Calculated properties

When a (110) film of CaScZnGa (~7 Å thick, outermost Ca replaced by Ba) is calculated with r2SCAN meta-GGA, the density of states within about 0.2 eV of the Fermi energy is 0.661 states/eV per atom.
When In4AlN5 [I-4m2] is calculated with DFT (PBEsol), the lowest Γ-point phonon frequency excluding acoustic modes (imaginary reported as negative) is 81.89 1/cm.
We ran PET-OMAD-S (machine-learned potential) on ScPt2Ge [Cmcm] and found that its cell volume per atom is 16.3 Å³/atom.
We ran BEEF-vdW on the (111) surface of Pd2P [Fm-3m] (9.8 Å film) (remark: doubtful: it includes the strain energy of another functional's geometry) and found that its specific surface energy is 0.74 J/m².
We ran DFT (PBEsol) on Au_Ni (5-fold site) in YNi3Si3 [I4/mmm] (1-in-12 replacement) and found that its substitution energy is 1.11 eV.
When neutral Zn_Hf in ZnHfN2 [I-42d] (32-atom supercell) is calculated with DFT (PBEsol) (remark: doubtful), the total magnetization of the cell is 0.195 Bohr magnetons and the largest single-site spin moment (m_max) is 0.018 Bohr magnetons.
We ran PET-MAD-S 1.6 (machine-learned potential) on neutral V_Pt (site 3 of 3) in La2Pt4Ga3Si [C222] (30-atom cell, μ_i = μ_i(pure element)) and found that its defect formation enthalpy ΔH_f is 2.32 eV.
When neutral Hf_i in Ca2HfPt4Ga3 [P-4m2] (30-atom supercell) is calculated with r2SCAN meta-GGA, the largest host-atom relaxation distance is 1.668 Å.
We ran HSE06 hybrid DFT on Au_P in chalcopyrite-type CuPN2 (1-in-8 replacement) (remark: doubtful: the cells may be in different spin or electronic states, so their differences needn't come from the stated change) and found that its calculated largest energy gap near the Fermi level is 2.525 eV and its calculated HOMO-LUMO energy gap ΔE_HL is 0.106 eV.
When In2Al3As3Sb2 [Imm2] is calculated with r2SCAN+rVV10, the calculated largest energy gap near the Fermi level is 0.752 eV and the calculated HOMO-LUMO energy gap ΔE_HL is 0.752 eV.
We ran MACE-MPA-0 (machine-learned potential) on Ge_Ga in Mg2PtGaO6 [R3] (1-in-4 replacement) and found that its substitution energy is -0.50 eV.
We ran r2SCAN+rVV10 on a sheet of As2O3 [C2] (4 layers) and found that its electron affinity is 2.19 eV.
When the (100) face of Ir3Zn [I4/mmm] (film thickness 3.8 Å) is calculated with vdW-DF (remark: doubtful: it includes the strain energy of another functional's geometry), the specific surface energy is 2.23 J/m².
When the (10-10) face of Sr2Ag3In6 [P-62m] (film thickness 14.6 Å) is calculated with DFT (PBEsol), the specific surface energy is 0.73 J/m².
We ran r2SCAN meta-GGA on a neutral Sb vacancy (3-fold site) in Sb4O5Br2 [P21/c] (44-atom cell) and found that its mean radial displacement of the defect's first coordination shell (positive outward) is 0.088 Å and its largest host-atom relaxation distance is 1.173 Å.
When the (010) face of ZrTiPt2Si2 [Pmc21] (film thickness 22.3 Å) is calculated with rev-vdW-DF2, the work function is 4.12 eV.
We ran WC on a neutral Sb-on-As antisite in Al6P3AsSb2 [P3m1] (48-atom cell, from the pure elements) (remark: doubtful: it includes the strain energy of another functional's geometry) and found that its defect formation enthalpy ΔH_f is 0.95 eV.
When Li2MoOF5 [Cm] is calculated with revM11 (remark: doubtful), the calculated largest energy gap near the Fermi level is 9.831 eV.
When neutral V_Ni in Zr2Pd3NiAl2 [P3m1] (32-atom supercell) is calculated with SCAN+rVV10, the density of states within about 0.4 eV of the Fermi energy is 0.561 states/eV per atom.
We ran BEEF-vdW on the (11-20) face of AgInSeTe [R3m] (film thickness 8.9 Å) and found that its electron affinity is 4.96 eV.
We ran HSE06 hybrid DFT on Cd4Hg3S6Se [Cm] (remark: doubtful: it includes the strain energy of another functional's geometry) and found that its ΔH_f is -0.52 eV per atom.
We ran r2SCAN meta-GGA on the (001) face of Cr2Rh3Pt4 [C2/m] (film thickness 15.3 Å) (remark: not the ground state; doubtful) and found that its ⟨d_NN⟩ is 2.660 Å, its film thickness (nucleus to nucleus) is 14.38 Å and its minimum nearest-neighbour distance is 2.604 Å.
We ran r2SCAN meta-GGA on Ni substituting for Cu in Mg2IrCuO6 [R3] (1 in 4) (remark: doubtful: the cells may be in different spin or electronic states, so their differences needn't come from the stated change) and found that its substitution energy is -2.10 eV.
We ran vdW-DF on MnFe2PdNi2 [P4mm] and found that its net spin moment is 1.78 Bohr magnetons per atom.